First-principles data

r2SCAN+rVV10 run on amorphous Ge24As12Te64 (remark: a learned potential made the glass; this method failed its lab check; its conductivities tend to be low) finished: harmonic (Allen-Feldman) thermal conductivity at 100 K = 0.126 W/(m K), harmonic (Allen-Feldman) thermal conductivity at 150 K = 0.131 W/(m K), harmonic (Allen-Feldman) thermal conductivity at 200 K = 0.132 W/(m K), harmonic (Allen-Feldman) thermal conductivity at 250 K = 0.133 W/(m K), harmonic (Allen-Feldman) thermal conductivity at 400 K = 0.134 W/(m K), harmonic (Allen-Feldman) thermal conductivity at 500 K = 0.134 W/(m K)
r2SCAN+rVV10 run on S₂₃Si₄₆Te₃₁ glass (remark: a learned potential made the glass; this method failed its lab check; its conductivities tend to be low) finished: harmonic (Allen-Feldman) thermal conductivity at 100 K = 0.139 W/(m K), harmonic (Allen-Feldman) thermal conductivity at 150 K = 0.155 W/(m K), harmonic (Allen-Feldman) thermal conductivity at 200 K = 0.165 W/(m K), harmonic (Allen-Feldman) thermal conductivity at 250 K = 0.170 W/(m K), harmonic (Allen-Feldman) thermal conductivity at 400 K = 0.178 W/(m K), harmonic (Allen-Feldman) thermal conductivity at 500 K = 0.180 W/(m K)
r2SCAN+rVV10 run on amorphous Hf54Si24Sr11Zr11 oxide (remark: a learned potential made the glass; this method failed its lab check; its conductivities tend to be low) finished: harmonic (Allen-Feldman) thermal conductivity at 600 K = 0.799 W/(m K)
r2SCAN+rVV10 run on Hf₀.₆₈Zr₀.₁₇Al₀.₁Si₀.₀₅O₁.₉₅ glass (remark: a learned potential made the glass; this method failed its lab check; its conductivities tend to be low) finished: harmonic (Allen-Feldman) thermal conductivity at 100 K = 0.407 W/(m K), harmonic (Allen-Feldman) thermal conductivity at 150 K = 0.577 W/(m K), harmonic (Allen-Feldman) thermal conductivity at 200 K = 0.708 W/(m K), harmonic (Allen-Feldman) thermal conductivity at 250 K = 0.804 W/(m K), harmonic (Allen-Feldman) thermal conductivity at 400 K = 0.961 W/(m K), harmonic (Allen-Feldman) thermal conductivity at 500 K = 1.01 W/(m K)
r2SCAN+rVV10 run on Nb₀.₆₂Ti₀.₂₃Zr₀.₁₅O₂.₃₁ glass (remark: a learned potential made the glass; this method failed its lab check; its conductivities tend to be low) finished: harmonic (Allen-Feldman) thermal conductivity at 600 K = 1.04 W/(m K)
r2SCAN+rVV10 run on Si–C–H glass (13 at.% Si, 61 at.% C and 26 at.% H, 2.072 g/cc) (remark: a learned potential made the glass; this method failed its lab check; its conductivities tend to be low) finished: harmonic (Allen-Feldman) thermal conductivity at 600 K = 1.24 W/(m K)
r2SCAN+rVV10 run on Al₀.₅Si₀.₅OxNy glass (N/(N+O) = 0.06) (remark: a learned potential made the glass; this method failed its lab check; its conductivities tend to be low) finished: harmonic (Allen-Feldman) thermal conductivity at 100 K = 0.463 W/(m K), harmonic (Allen-Feldman) thermal conductivity at 150 K = 0.689 W/(m K), harmonic (Allen-Feldman) thermal conductivity at 200 K = 0.856 W/(m K), harmonic (Allen-Feldman) thermal conductivity at 250 K = 0.979 W/(m K), harmonic (Allen-Feldman) thermal conductivity at 400 K = 1.19 W/(m K), harmonic (Allen-Feldman) thermal conductivity at 500 K = 1.27 W/(m K)
r2SCAN+rVV10 run on In₀.₄₁Sn₀.₂₃Zn₀.₂₂W₀.₁₄O₁.₇₁₅ glass (remark: a learned potential made the glass; this method failed its lab check; its conductivities tend to be low) finished: harmonic (Allen-Feldman) thermal conductivity at 100 K = 0.410 W/(m K), harmonic (Allen-Feldman) thermal conductivity at 150 K = 0.534 W/(m K), harmonic (Allen-Feldman) thermal conductivity at 200 K = 0.618 W/(m K), harmonic (Allen-Feldman) thermal conductivity at 250 K = 0.676 W/(m K), harmonic (Allen-Feldman) thermal conductivity at 400 K = 0.764 W/(m K), harmonic (Allen-Feldman) thermal conductivity at 500 K = 0.790 W/(m K)
r2SCAN+rVV10 run on B₅C₉₅ glass (3.021 g/cc) (remark: a learned potential made the glass; this method failed its lab check; its conductivities tend to be low) finished: harmonic (Allen-Feldman) thermal conductivity at 600 K = 3.50 W/(m K)
r2SCAN+rVV10 run on S₀.₇₅As₀.₂₅ glass (remark: a learned potential made the glass; this method failed its lab check; its conductivities tend to be low) finished: harmonic (Allen-Feldman) thermal conductivity at 100 K = 0.133 W/(m K), harmonic (Allen-Feldman) thermal conductivity at 150 K = 0.144 W/(m K), harmonic (Allen-Feldman) thermal conductivity at 200 K = 0.149 W/(m K), harmonic (Allen-Feldman) thermal conductivity at 250 K = 0.152 W/(m K), harmonic (Allen-Feldman) thermal conductivity at 400 K = 0.155 W/(m K), harmonic (Allen-Feldman) thermal conductivity at 500 K = 0.156 W/(m K)
r2SCAN+rVV10 run on Si₀.₅₆Zr₀.₂₃B₀.₂₁O₁.₈₉₅ glass (remark: a learned potential made the glass; this method failed its lab check; its conductivities tend to be low) finished: harmonic (Allen-Feldman) thermal conductivity at 100 K = 0.376 W/(m K), harmonic (Allen-Feldman) thermal conductivity at 150 K = 0.495 W/(m K), harmonic (Allen-Feldman) thermal conductivity at 200 K = 0.576 W/(m K), harmonic (Allen-Feldman) thermal conductivity at 250 K = 0.634 W/(m K), harmonic (Allen-Feldman) thermal conductivity at 400 K = 0.741 W/(m K), harmonic (Allen-Feldman) thermal conductivity at 500 K = 0.782 W/(m K)
r2SCAN+rVV10 run on amorphous Si73Mg15Y12 oxide (remark: a learned potential made the glass; this method failed its lab check; its conductivities tend to be low) finished: harmonic (Allen-Feldman) thermal conductivity at 100 K = 0.430 W/(m K), harmonic (Allen-Feldman) thermal conductivity at 150 K = 0.601 W/(m K), harmonic (Allen-Feldman) thermal conductivity at 200 K = 0.719 W/(m K), harmonic (Allen-Feldman) thermal conductivity at 250 K = 0.803 W/(m K), harmonic (Allen-Feldman) thermal conductivity at 400 K = 0.952 W/(m K), harmonic (Allen-Feldman) thermal conductivity at 500 K = 1.01 W/(m K)
r2SCAN+rVV10 run on Ta₀.₅₄Ti₀.₃₆Hf₀.₁O₂.₂₇ glass (remark: a learned potential made the glass; this method failed its lab check; its conductivities tend to be low) finished: harmonic (Allen-Feldman) thermal conductivity at 100 K = 0.386 W/(m K), harmonic (Allen-Feldman) thermal conductivity at 150 K = 0.533 W/(m K), harmonic (Allen-Feldman) thermal conductivity at 200 K = 0.643 W/(m K), harmonic (Allen-Feldman) thermal conductivity at 250 K = 0.724 W/(m K), harmonic (Allen-Feldman) thermal conductivity at 400 K = 0.862 W/(m K), harmonic (Allen-Feldman) thermal conductivity at 500 K = 0.908 W/(m K)
r2SCAN+rVV10 run on Ge₂₄In₂₀Te₅₆ glass (remark: a learned potential made the glass; this method failed its lab check; its conductivities tend to be low) finished: harmonic (Allen-Feldman) thermal conductivity at 600 K = 0.156 W/(m K)
r2SCAN+rVV10 run on non-crystalline ZnSnWOx (Zn:Sn:W = 53:34:13) (remark: a learned potential made the glass; this method failed its lab check; its conductivities tend to be low) finished: harmonic (Allen-Feldman) thermal conductivity at 600 K = 0.803 W/(m K)
r2SCAN+rVV10 run on Ti₀.₇₆Zn₀.₁₇Ta₀.₀₇O₁.₈₆₅ glass (remark: a learned potential made the glass; this method failed its lab check; its conductivities tend to be low) finished: harmonic (Allen-Feldman) thermal conductivity at 600 K = 1.32 W/(m K)